{"compound": "ordered In0.25Ga0.75Se0.75S0.25", "space_group": "P3m1", "method": "HSE06@PBE", "theoretical bandgap [eV]": 1.40}
{"compound": "ScInGaAlO6", "space_group": "R3", "system": "(0001) plane strained biaxially by +3%", "method": "WC", "theoretical bandgap [eV]": 2.70}